First-principles data

Experiment gives TiB2 (P6/mmm) a Debye temperature of 1024 K.
Q: What does r²SCAN give for AlB2-type TiB2 (P6/mmm)?
A: The high-frequency edge of the phonon DOS is 916 1/cm, the mean phonon frequency is 556 1/cm, the ΘD from the first moment of the phonon DOS is 1067 K, the largest phonon band gap is 61 1/cm, the E_ZPE is 103.4 meV/atom and the constant-volume specific heat capacity at 298 K is 0.622 J g⁻¹ K⁻¹.

Task: estimate the r2SCAN+rVV10 result for Ag2SnTeSe2 (Cmc21) (remark: may be too low, without LO-TO splitting).
Answer: high-frequency edge of the phonon DOS 254 1/cm

Task: estimate the r2SCAN+U result for MgMoF6 (R-3).
Answer: high-frequency edge of the phonon DOS 689 1/cm, highest long-wavelength LO phonon frequency ωLO 689 1/cm, mean phonon frequency 292 1/cm, ΘD from the first moment of the phonon DOS 560 K, largest phonon band gap 30 1/cm and E_ZPE 54.3 meV/atom

Q: What does r²SCAN give for Y2FeC4 (Ibam) (remark: may be too low, without LO-TO splitting)?
A: The high-frequency edge of the phonon DOS is 1329 1/cm.

Q: What does r²SCAN give for Cu2PdO4 (P-1) (remark: may be too low, without LO-TO splitting)?
A: The high-frequency edge of the phonon DOS is 617 1/cm.

Task: estimate the r²SCAN result for SrGaAsO (P63mc).
Answer: high-frequency edge of the phonon DOS 645 1/cm, mean phonon frequency 218 1/cm, ΘD from the first moment of the phonon DOS 417 K, largest phonon band gap 164 1/cm, E_ZPE 40.5 meV/atom and constant-volume specific heat capacity at 298 K 0.359 J g⁻¹ K⁻¹

Q: What does r2SCAN+U+rVV10 give for molybdenum dioxide (MoO2) (R3m)?
A: The high-frequency edge of the phonon DOS is 762 1/cm, the highest long-wavelength LO phonon frequency ωLO is 755 1/cm, the mean phonon frequency is 450 1/cm, the ΘD from the first moment of the phonon DOS is 863 K, the largest phonon band gap is 73 1/cm and the E_ZPE is 83.7 meV/atom.

Task: estimate the r2SCAN+U result for BaInVF6 (P3m1).
Answer: high-frequency edge of the phonon DOS 569 1/cm, highest long-wavelength LO phonon frequency ωLO 569 1/cm, mean phonon frequency 214 1/cm, ΘD from the first moment of the phonon DOS 410 K, largest phonon band gap 63 1/cm and E_ZPE 39.7 meV/atom

Task: estimate the r2SCAN+rVV10 result for Tl2GeO3 (Cmc21).
Answer: high-frequency edge of the phonon DOS 856 1/cm, highest long-wavelength LO phonon frequency ωLO 856 1/cm, mean phonon frequency 270 1/cm, ΘD from the first moment of the phonon DOS 518 K, largest phonon band gap 168 1/cm and E_ZPE 50.2 meV/atom

Task: estimate the r²SCAN result for yttrium niobate (YNbO4) (I41/amd).
Answer: high-frequency edge of the phonon DOS 911 1/cm, mean phonon frequency 351 1/cm, ΘD from the first moment of the phonon DOS 673 K, largest phonon band gap 264 1/cm, E_ZPE 65.2 meV/atom and constant-volume specific heat capacity at 298 K 0.470 J g⁻¹ K⁻¹

Task: estimate the r²SCAN result for Ag6V2O5(AsO4)2 (C2/c).
Answer: high-frequency edge of the phonon DOS 907 1/cm, highest long-wavelength LO phonon frequency ωLO 905 1/cm, mean phonon frequency 320 1/cm, ΘD from the first moment of the phonon DOS 613 K, largest phonon band gap 84 1/cm and E_ZPE 59.5 meV/atom

Task: estimate the r2SCAN+U result for Fe2Pt2O7 (Fd-3m).
Answer: high-frequency edge of the phonon DOS 790 1/cm, mean phonon frequency 389 1/cm, ΘD from the first moment of the phonon DOS 747 K, largest phonon band gap 86 1/cm, E_ZPE 72.4 meV/atom and constant-volume specific heat capacity at 298 K 0.328 J g⁻¹ K⁻¹

Task: estimate the r2SCAN+rVV10 result for La5CuBi3 (P63/mcm).
Answer: high-frequency edge of the phonon DOS 129 1/cm, mean phonon frequency 84 1/cm, ΘD from the first moment of the phonon DOS 161 K, largest phonon band gap 0 1/cm, E_ZPE 15.6 meV/atom and constant-volume specific heat capacity at 298 K 0.160 J g⁻¹ K⁻¹

Task: estimate the r2SCAN+U result for NiU3O10 (P-1).
Answer: high-frequency edge of the phonon DOS 901 1/cm, highest long-wavelength LO phonon frequency ωLO 901 1/cm, mean phonon frequency 323 1/cm, ΘD from the first moment of the phonon DOS 619 K, largest phonon band gap 0 1/cm and E_ZPE 60.0 meV/atom

Task: estimate the r2SCAN+U result for α-cobalt pyrophosphate (P21/c).
Answer: high-frequency edge of the phonon DOS 1235 1/cm, highest long-wavelength LO phonon frequency ωLO 1233 1/cm, mean phonon frequency 487 1/cm, ΘD from the first moment of the phonon DOS 934 K, largest phonon band gap 189 1/cm and E_ZPE 90.6 meV/atom

Task: estimate the r2SCAN+rVV10 result for YSb3S6 (P21/m).
Answer: high-frequency edge of the phonon DOS 364 1/cm, highest long-wavelength LO phonon frequency ωLO 361 1/cm, mean phonon frequency 181 1/cm, ΘD from the first moment of the phonon DOS 348 K, largest phonon band gap 8 1/cm and E_ZPE 33.7 meV/atom

Q: What does r²SCAN give for TaRh2 (Pnma)?
A: The high-frequency edge of the phonon DOS is 234 1/cm, the mean phonon frequency is 145 1/cm, the ΘD from the first moment of the phonon DOS is 279 K, the largest phonon band gap is 0 1/cm, the E_ZPE is 27.1 meV/atom and the constant-volume specific heat capacity at 298 K is 0.185 J g⁻¹ K⁻¹.

Task: estimate the r2SCAN+U result for MgCo2V2O8 (C2/m).
Answer: high-frequency edge of the phonon DOS 909 1/cm, highest long-wavelength LO phonon frequency ωLO 906 1/cm, mean phonon frequency 393 1/cm, ΘD from the first moment of the phonon DOS 755 K, largest phonon band gap 149 1/cm and E_ZPE 73.2 meV/atom

Q: What does r2SCAN+U+rVV10 give for MoN2F4 (P-1)?
A: The high-frequency edge of the phonon DOS is 2414 1/cm.

Task: estimate the r²SCAN result for YAuSn (P63mc).
Answer: high-frequency edge of the phonon DOS 184 1/cm, mean phonon frequency 115 1/cm, ΘD from the first moment of the phonon DOS 221 K, largest phonon band gap 7 1/cm, E_ZPE 21.4 meV/atom and constant-volume specific heat capacity at 298 K 0.180 J g⁻¹ K⁻¹

Task: estimate the r²SCAN result for sodium triniobate (NaNb3O8) (Pmmn).
Answer: high-frequency edge of the phonon DOS 1003 1/cm, highest long-wavelength LO phonon frequency ωLO 1003 1/cm, mean phonon frequency 366 1/cm, ΘD from the first moment of the phonon DOS 703 K, largest phonon band gap 39 1/cm and E_ZPE 68.2 meV/atom

Task: estimate the r²SCAN result for TeSO4 (Cc).
Answer: high-frequency edge of the phonon DOS 1086 1/cm, highest long-wavelength LO phonon frequency ωLO 1085 1/cm, mean phonon frequency 389 1/cm, ΘD from the first moment of the phonon DOS 747 K, largest phonon band gap 129 1/cm and E_ZPE 72.4 meV/atom

Task: estimate the r²SCAN result for Li4Sr3Ge2N6 (C2/m).
Answer: high-frequency edge of the phonon DOS 787 1/cm, highest long-wavelength LO phonon frequency ωLO 787 1/cm, mean phonon frequency 350 1/cm, ΘD from the first moment of the phonon DOS 672 K, largest phonon band gap 48 1/cm and E_ZPE 65.1 meV/atom

Q: What does r²SCAN give for Ba4YIr3O12 (C2/m) (remark: has imaginary modes; may be too low, without LO-TO splitting)?
A: The high-frequency edge of the phonon DOS is 798 1/cm.